First-principles data

r2SCAN ΔSCF run on amorphous InGaZnO4 of low density (4.75 g/cm³), Zn atom (neighbours O at 1.88, 1.97 and 1.98 Å; H at 1.74 Å; nearest metal In at 2.99 Å; 1.74 Å from the defect) at an O vacancy holding one H (charge +1; as H on metal; the missing O was bonded to 1 In, 1 Ga and 1 Zn; nearest metals In at 2.0 Å, Zn at 2.0 Å, Ga at 3.4 Å, In at 3.6 Å and Zn at 4.1 Å) (remark: not checked against measurements; a learned potential made the glass; without the cell's charged background, about 0.2 eV higher per unit of positive charge) finished: Zn 2p XPS binding energy shift vs. the mean over Zn atoms in the defect-free film = 0.22 eV